tetragonal Na3SbS4 (P-421c), (001) surface, 10.8 Å film; HSE06; mean distance to the nearest neighbour: 2.553 Å; distance between the film's outermost nuclei: 10.10 Å; shortest distance between two atoms: 2.327 Å
V$_2$NbC$_2$(11$\bar{2}$0) surface (No. 166), 7.5 Å thin film; PBEsol; mean distance to the nearest neighbour: 1.994 Å; distance between the film's outermost nuclei: 5.988 Å; shortest distance between two atoms: 1.910 Å
PdSrP(11$\bar{2}$0) surface (No. 187), 6.1 Å thin film; r2SCAN; mean distance to the nearest neighbour: 2.590 Å; distance between the film's outermost nuclei: 4.180 Å; shortest distance between two atoms: 2.301 Å
marcasite-type OsTe$_2$(010) surface, 6.4 Å thin film; r2SCAN; mean distance to the nearest neighbour: 2.577 Å; distance between the film's outermost nuclei: 5.062 Å; shortest distance between two atoms: 2.532 Å
CuBSSe(010) surface (No. 9), 14.4 Å thin film; HSE06; mean distance to the nearest neighbour: 2.048 Å; distance between the film's outermost nuclei: 13.93 Å; shortest distance between two atoms: 1.870 Å
AlSc$_2$Y$_3$N$_6$(010) surface (No. 12), 4.9 Å thin film; r2SCAN; mean distance to the nearest neighbour: 2.188 Å; distance between the film's outermost nuclei: 3.304 Å; shortest distance between two atoms: 2.117 Å
HgZn2S3 (P21), (110) surface, 11.4 Å film; HSE06; mean distance to the nearest neighbour: 2.330 Å; distance between the film's outermost nuclei: 10.83 Å; shortest distance between two atoms: 2.232 Å
In$_8$Mg(001) surface (No. 139), 4.9 Å thin film; r2SCAN; mean distance to the nearest neighbour: 3.158 Å; distance between the film's outermost nuclei: 2.551 Å; shortest distance between two atoms: 3.120 Å
CrP4, (001) film, about 11 Å thick, with Sb for the outermost P; PBEsol; mean distance to the nearest neighbour: 2.268 Å; height between the outermost atoms: 10.20 Å; distance from a replaced site to the nearest atom of the rest of the film: 2.554 Å
SrCa3Zn (Cm), (010) surface, 4.1 Å film; r2SCAN; mean distance to the nearest neighbour: 3.163 Å; distance between the film's outermost nuclei: 3.770 Å; shortest distance between two atoms: 3.012 Å
TaMnRuGa (F-43m), (110) surface, 8.5 Å film; PBEsol; mean distance to the nearest neighbour: 2.535 Å; distance between the film's outermost nuclei: 6.858 Å; shortest distance between two atoms: 2.437 Å
Au$_3$BaSi(100) surface (No. 107), 4.7 Å thin film; r2SCAN; mean distance to the nearest neighbour: 2.592 Å; distance between the film's outermost nuclei: 2.682 Å; shortest distance between two atoms: 2.400 Å
Rh$_3$Mn$_2$Ge, film, in (010) orientation,, ≈13-Å-thick layer with the outermost Mn substituted by Cr, indices in the ordered crystal's lattice basis; PBEsol; mean distance to the nearest neighbour: 2.532 Å; height between the outermost atoms: 10.79 Å; distance from a replaced site to the nearest atom of the rest of the film: 2.638 Å
Zn$_4$HgS$_3$Te$_2$(010) surface (No. 8), 4.1 Å thin film; HSE06; mean distance to the nearest neighbour: 2.355 Å; distance between the film's outermost nuclei: 3.402 Å; shortest distance between two atoms: 2.261 Å
InPt$_2$Sc, film, in (110) orientation,, ~7 Å thick, outermost In replaced by Sn; PBEsol; mean distance to the nearest neighbour: 2.758 Å; height between the outermost atoms: 5.265 Å; distance from a replaced site to the nearest atom of the rest of the film: 2.866 Å
VAgK$_2$Se$_4$(100) surface (No. 70), 5.9 Å thin film; r2SCAN; mean distance to the nearest neighbour: 2.596 Å; distance between the film's outermost nuclei: 8.061 Å; shortest distance between two atoms: 2.238 Å